At the DFT (r2SCAN) level, Ca (calcium) (space group I4/mmm) shows a phonon-limited resistivity at 300 K of 9 μΩ cm. Measurements on Ca (Fm-3m) find a resistivity of 3.42 μΩ cm (298 K).